formula, symmetry, functional, result
rhombohedral Y3Rh8Pt, R-3m, DFT-r2SCAN, yttrium 4d density of states at the Fermi energy per eV per yttrium atom 0.29; rhodium 4d density of states at the Fermi energy per eV per rhodium atom 0.84; platinum 5d density of states at the Fermi energy per eV per platinum atom 0.42
tetragonal Pu2TcIn, P4/mmm, DFT-r2SCAN, plutonium 6d density of states at the Fermi energy per eV per plutonium atom 0.42; plutonium 5f density of states at the Fermi energy per eV per plutonium atom 1.46; technetium 4d density of states at the Fermi energy per eV per technetium atom 0.32; indium 5s density of states at the Fermi energy per eV per indium atom 0.047; indium 5p density of states at the Fermi energy per eV per indium atom 0.40
YCu4P2, P42/mnm, DFT-r2SCAN, yttrium 4d density of states at the Fermi energy per eV per yttrium atom 0.58; copper 3d density of states at the Fermi energy per eV per copper atom 0.075; phosphorus 3p density of states at the Fermi energy per eV per phosphorus atom 0.15
monoclinic TiV5C6, C2/m, DFT-r2SCAN, titanium 3d density of states at the Fermi energy per eV per titanium atom 0.40; vanadium 3d density of states at the Fermi energy per eV per vanadium atom 0.95; carbon 2p density of states at the Fermi energy per eV per carbon atom 0.14
tetragonal CaAu2InGa, P4/nmm, DFT-r2SCAN, calcium 3d density of states at the Fermi energy per eV per calcium atom 0.39; gold 5d density of states at the Fermi energy per eV per gold atom 0.087; indium 5s density of states at the Fermi energy per eV per indium atom 0.055; indium 5p density of states at the Fermi energy per eV per indium atom 0.67; gallium 4s density of states at the Fermi energy per eV per gallium atom 0.047; gallium 4p density of states at the Fermi energy per eV per gallium atom 0.41
cubic SrNiP, P2_13, DFT-r2SCAN, strontium 4d density of states at the Fermi energy per eV per strontium atom 0.19; nickel 3d density of states at the Fermi energy per eV per nickel atom 0.40; phosphorus 3p density of states at the Fermi energy per eV per phosphorus atom 0.25
monoclinic Ag2Al, Cm, DFT-r2SCAN, silver 4d density of states at the Fermi energy per eV per silver atom 0.047; aluminum 3p density of states at the Fermi energy per eV per aluminum atom 0.32
tetragonal LaPd4In8, I4/mmm, DFT-r2SCAN, lanthanum 5d density of states at the Fermi energy per eV per lanthanum atom 0.68; lanthanum 4f density of states at the Fermi energy per eV per lanthanum atom 0.090; palladium 4d density of states at the Fermi energy per eV per palladium atom 0.23; indium 5s density of states at the Fermi energy per eV per indium atom 0.069; indium 5p density of states at the Fermi energy per eV per indium atom 0.21
hexagonal Sc3RhIn3Ge2, P-62m, DFT-r2SCAN, scandium 3d density of states at the Fermi energy per eV per scandium atom 0.61; rhodium 4d density of states at the Fermi energy per eV per rhodium atom 0.21; indium 5s density of states at the Fermi energy per eV per indium atom 0.012; indium 5p density of states at the Fermi energy per eV per indium atom 0.14; germanium 4s density of states at the Fermi energy per eV per germanium atom 0.015; germanium 4p density of states at the Fermi energy per eV per germanium atom 0.061
cubic YNiCuIn, F-43m, DFT-r2SCAN, yttrium 4d density of states at the Fermi energy per eV per yttrium atom 0.81; nickel 3d density of states at the Fermi energy per eV per nickel atom 0.79; copper 3d density of states at the Fermi energy per eV per copper atom 0.15; indium 5s density of states at the Fermi energy per eV per indium atom 0.024; indium 5p density of states at the Fermi energy per eV per indium atom 0.55
tetragonal Ba2La2Cu2Fe2O11, P4mm, r²SCAN+U, barium 5d density of states at the Fermi energy per eV per barium atom 0.013; lanthanum 5d density of states at the Fermi energy per eV per lanthanum atom 0.002; lanthanum 4f density of states at the Fermi energy per eV per lanthanum atom 0.001; copper 3d density of states at the Fermi energy per eV per copper atom 0.17; iron 3d density of states at the Fermi energy per eV per iron atom 0.080; oxygen 2p density of states at the Fermi energy per eV per oxygen atom 0.080
monoclinic NiPt, Pm, DFT-r2SCAN, nickel 3d density of states at the Fermi energy per eV per nickel atom 0.84; platinum 5d density of states at the Fermi energy per eV per platinum atom 0.52
tetragonal CaPtAuIn2, P4/nmm, DFT-r2SCAN, calcium 3d density of states at the Fermi energy per eV per calcium atom 0.42; platinum 5d density of states at the Fermi energy per eV per platinum atom 0.28; gold 5d density of states at the Fermi energy per eV per gold atom 0.088; indium 5s density of states at the Fermi energy per eV per indium atom 0.062; indium 5p density of states at the Fermi energy per eV per indium atom 0.60
tetragonal MnPd5Cu2, I4/mmm, DFT-r2SCAN, manganese 3d density of states at the Fermi energy per eV per manganese atom 0.11; palladium 4d density of states at the Fermi energy per eV per palladium atom 0.68; copper 3d density of states at the Fermi energy per eV per copper atom 0.13
Hf2ZrIn, I4/mmm, DFT-r2SCAN, hafnium 5d density of states at the Fermi energy per eV per hafnium atom 0.96; zirconium 4d density of states at the Fermi energy per eV per zirconium atom 0.62; indium 5s density of states at the Fermi energy per eV per indium atom 0.054; indium 5p density of states at the Fermi energy per eV per indium atom 0.48
tetragonal NiPd3, I4/mmm, DFT-r2SCAN, nickel 3d density of states at the Fermi energy per eV per nickel atom 1.51; palladium 4d density of states at the Fermi energy per eV per palladium atom 0.82
tetragonal TaRh2Pd, P4/mmm, DFT-r2SCAN, tantalum 5d density of states at the Fermi energy per eV per tantalum atom 0.18; rhodium 4d density of states at the Fermi energy per eV per rhodium atom 1.09; palladium 4d density of states at the Fermi energy per eV per palladium atom 0.70
La2MgIn, P4/mmm, DFT-r2SCAN, lanthanum 5d density of states at the Fermi energy per eV per lanthanum atom 1.08; lanthanum 4f density of states at the Fermi energy per eV per lanthanum atom 0.12; indium 5s density of states at the Fermi energy per eV per indium atom 0.028; indium 5p density of states at the Fermi energy per eV per indium atom 0.57
Y2Pt3ZnAl4, P-4m2, DFT-r2SCAN, yttrium 4d density of states at the Fermi energy per eV per yttrium atom 1.01; platinum 5d density of states at the Fermi energy per eV per platinum atom 0.29; zinc 3d density of states at the Fermi energy per eV per zinc atom 0.016; aluminum 3p density of states at the Fermi energy per eV per aluminum atom 0.57
Y3Ru3Ga8, Immm, DFT-r2SCAN, yttrium 4d density of states at the Fermi energy per eV per yttrium atom 0.43; ruthenium 4d density of states at the Fermi energy per eV per ruthenium atom 0.76; gallium 4s density of states at the Fermi energy per eV per gallium atom 0.033; gallium 4p density of states at the Fermi energy per eV per gallium atom 0.23
orthorhombic Ti3WMo2B4, Amm2, DFT-r2SCAN, titanium 3d density of states at the Fermi energy per eV per titanium atom 0.53; tungsten 5d density of states at the Fermi energy per eV per tungsten atom 0.37; molybdenum 4d density of states at the Fermi energy per eV per molybdenum atom 0.39; boron 2p density of states at the Fermi energy per eV per boron atom 0.091
monoclinic La8MgCo4, C2/m, DFT-r2SCAN, lanthanum 5d density of states at the Fermi energy per eV per lanthanum atom 0.85; lanthanum 4f density of states at the Fermi energy per eV per lanthanum atom 0.081; cobalt 3d density of states at the Fermi energy per eV per cobalt atom 0.25
monoclinic Ba8BiP4, C2/m, r²SCAN+rVV10, barium 5d density of states at the Fermi energy per eV per barium atom 0.13; bismuth 6s density of states at the Fermi energy per eV per bismuth atom 0.005; bismuth 6p density of states at the Fermi energy per eV per bismuth atom 0.18; phosphorus 3p density of states at the Fermi energy per eV per phosphorus atom 0.050
orthorhombic Y3ZrN4, Cmmm, DFT-r2SCAN, yttrium 4d density of states at the Fermi energy per eV per yttrium atom 0.19; zirconium 4d density of states at the Fermi energy per eV per zirconium atom 0.35; nitrogen 2p density of states at the Fermi energy per eV per nitrogen atom 0.055
Ca2Au3In4Ge2, Cmmm, DFT-r2SCAN, calcium 3d density of states at the Fermi energy per eV per calcium atom 0.32; gold 5d density of states at the Fermi energy per eV per gold atom 0.070; indium 5s density of states at the Fermi energy per eV per indium atom 0.055; indium 5p density of states at the Fermi energy per eV per indium atom 0.37; germanium 4s density of states at the Fermi energy per eV per germanium atom 0.062; germanium 4p density of states at the Fermi energy per eV per germanium atom 0.41
BaPdPtSb2, I4/mmm, r²SCAN+rVV10, barium 5d density of states at the Fermi energy per eV per barium atom 0.29; palladium 4d density of states at the Fermi energy per eV per palladium atom 0.19; platinum 5d density of states at the Fermi energy per eV per platinum atom 0.27; antimony 5s density of states at the Fermi energy per eV per antimony atom 0.052; antimony 5p density of states at the Fermi energy per eV per antimony atom 0.40
orthorhombic La2Ir5B4, Fmmm, DFT-r2SCAN, lanthanum 5d density of states at the Fermi energy per eV per lanthanum atom 0.47; lanthanum 4f density of states at the Fermi energy per eV per lanthanum atom 0.098; iridium 5d density of states at the Fermi energy per eV per iridium atom 0.20; boron 2p density of states at the Fermi energy per eV per boron atom 0.12
hexagonal U2PtAl3, P6_3/mmc, DFT-r2SCAN, uranium 6d density of states at the Fermi energy per eV per uranium atom 0.48; uranium 5f density of states at the Fermi energy per eV per uranium atom 1.68; platinum 5d density of states at the Fermi energy per eV per platinum atom 0.20; aluminum 3p density of states at the Fermi energy per eV per aluminum atom 0.19
orthorhombic SmPtAl, Pnma, DFT-r2SCAN, samarium 5d density of states at the Fermi energy per eV per samarium atom 0.75; platinum 5d density of states at the Fermi energy per eV per platinum atom 0.17; aluminum 3p density of states at the Fermi energy per eV per aluminum atom 0.49
monoclinic Y4CuTe2Se, P2/m, r²SCAN+rVV10, yttrium 4d density of states at the Fermi energy per eV per yttrium atom 0.99; copper 3d density of states at the Fermi energy per eV per copper atom 0.086; tellurium 5s density of states at the Fermi energy per eV per tellurium atom 0.005; tellurium 5p density of states at the Fermi energy per eV per tellurium atom 0.13; selenium 4p density of states at the Fermi energy per eV per selenium atom 0.056
tetragonal BaAuSn2Ge, I4mm, DFT-r2SCAN, barium 5d density of states at the Fermi energy per eV per barium atom 0.13; gold 5d density of states at the Fermi energy per eV per gold atom 0.045; tin 5s density of states at the Fermi energy per eV per tin atom 0.041; tin 5p density of states at the Fermi energy per eV per tin atom 0.21; germanium 4s density of states at the Fermi energy per eV per germanium atom 0.021; germanium 4p density of states at the Fermi energy per eV per germanium atom 0.22
LiSmEu2O4, Pnma, DFT-r2SCAN, samarium 5d density of states at the Fermi energy per eV per samarium atom 0.009; europium 5d density of states at the Fermi energy per eV per europium atom 0.010; europium 4f density of states at the Fermi energy per eV per europium atom 0.56; oxygen 2p density of states at the Fermi energy per eV per oxygen atom 0.008